Crystal & Symmetry & Case & Theory & Remark & Result \\
\hline
monoclinic Hf$_{4}$Mo$_{3}$ & C2/m, monoclinic & - & r2SCAN & - & V/N 19 Å³/atom \\
tetragonal ordered In$_{0.2}$Sc$_{0.8}$N & I4/m, tetragonal & -0.75% (001) biaxial strain & r2SCAN & - & lattice parameter a 7.134 Å; lattice constant c 4.559 Å; density ρ 5.221 g/cm3; average distance from each atom to its closest neighbor 2.204 Å; shortest In–X distance (X in the first shell) 2.279 Å; longest In bond length in the first coordination shell 2.325 Å \\
orthorhombic ordered Cd$_{0.2}$Hg$_{0.2}$Zn$_{0.6}$Se & Imm2, orthorhombic & +2% (001) biaxial strain & MACE-MPA-0+D3(BJ) (machine-learned potential) & - & V/N 26 Å³/atom \\
tetragonal Au$_{4}$Sb$_{4}$Sr & I4/m, tetragonal & - & r2SCAN & - & formation enthalpy -0.3 eV/atom \\
rhombohedral NiPd$_{2}$Si$_{4}$ & R$\bar{3}$m, rhombohedral & - & r2SCAN+rVV10 & - & formation enthalpy -0.3 eV/atom \\
scheelite-type BaO$_{4}$W & - & +1% (100) biaxial strain & PBEsol & - & V/N 17 Å³/atom \\
tetragonal BrCa$_{2}$CrO$_{3}$ & P4/nmm, tetragonal & - & optB86b-vdW & not the ground state & calculated band gap E$_{g}$ 0.6 eV \\
orthorhombic F$_{4}$HgSr & Cmcm, orthorhombic & - & r2SCAN & - & formation enthalpy -2.8 eV/atom \\